Calculations on the (001) surface of LaPbO2Cl in P21/m (15.8 Å film) with HSE12 yield a calculated band gap of 4.35 eV.

Calculations on the (11-20) rhombohedral ordered ZnS0.5Te0.5 surface in No. 160 (4.0 Å film) with DFT-LDA yield an ionization energy of 5.96 eV.

With r2SCAN meta-GGA, we obtain for tetragonal Cs2GeBr4ClI in No. 107 an elastic constant C33 of 15.84 GPa, an elastic constant C44 of 8.29 GPa, an energy of mixing from Cs2GeCl5I and Cs2GeBr5I in the I4mm structure of 2.039 meV/atom, a Poisson's ratio (Hill average) of 0.265, a longitudinal speed of sound in a polycrystal of 2.155 km/s and a transverse speed of sound in a polycrystal of 1.219 km/s.

With DFT (PBEsol), we obtain for CaPb2O5 in P-1 a calculated band gap of 0.58 eV.

Calculations on a thin film exposing the (110) face of TiRuIrAl (about 11 Å thick, with Ga for the outermost Al) with SG4 yield a density of states within about 0.2 eV of the Fermi level of 0.489 states/eV per atom.

Calculations on hexagonal MgZr6Sn in No. 187 with r2SCAN meta-GGA yield a lattice constant a of 6.330 Å and a lattice constant c of 5.168 Å.

With BEEF-vdW, we obtain for a Ge-on-N substitution in rhombohedral KNCO in No. 160 (1 in 16) a calculated widest gap near the Fermi level of 1.852 eV and a calculated gap between filled and empty levels of 0.000 eV.

With HSE06 hybrid DFT, we obtain for ZrCu2Sn in P63/mmc a density of states within about 0.2 eV of the Fermi level of 0.156 states/eV per atom.

With HISS+SOC, we obtain for the (010) monoclinic Li2CaI4 surface in No. 12 (11.4 Å film) a calculated smallest direct gap of 4.546 eV.

Calculations on a neutral Ag-on-Au antisite defect (site 1 of 2) in tetragonal Ba8Au5Ag in No. 82 (28-atom cell, from the pure elements) with MACE-MPA-0 (machine-learned potential) yield a defect formation energy of 0.98 eV.

Calculations on HfNbSn in I4/mmm with r2SCAN meta-GGA yield a lattice constant a of 4.053 Å, a lattice constant c of 15.26 Å, a density of 10.34 g/cm³, a mean distance to the nearest neighbour of 2.890 Å and a shortest distance between two atoms of 2.866 Å.

Calculations on a neutral S vacancy (site 4 of 8) in ZrWMo2S8 in P3m1 (36-atom cell) with r²SCAN+rVV10 yield a density of states within about 0.4 eV of the Fermi level of 0.215 states/eV per atom.

Calculations on a Sn-on-Hf substitution in trigonal HfTa5N6 in No. 164 (1 in 4) with r²SCAN+SOC yield a density of states within about 0.4 eV of the Fermi level of 0.290 states/eV per atom.

With AM05, we obtain for a neutral Se vacancy in Pb3SnS2Se2 in Cmmm (32-atom cell, from the pure elements) a defect formation energy of 2.15 eV.

Calculations on rhombohedral Ca3Cu7Zn2 in No. 166 with DFT-LDA (remark: doubtful: it includes the strain energy of another functional's geometry) yield an energy of formation of -0.15 eV/atom.

With HSE06 hybrid DFT, we obtain for a neutral vacant F site (site 3 of 3) in a sheet of MgSb2F8 (33-atom cell) (remark: doubtful) an electron affinity of 3.36 eV.